First-principles data

Q: What does PBE0-D3(BJ)//ωB97X-D3(BJ) give for the gas-phase reaction MoOCl4 + Si(NH2)(OSiH3)3 → MoO(NHSi(OSiH3)3)Cl3 + HCl (second reactant: a molecular model of an amino group on oxide; surface modeled: silicon oxynitride) (remark: not checked against measurements)?
A: The ΔH‡ (298 K, singlet path, vs. separated reactants) is 9.9 kJ mol⁻¹.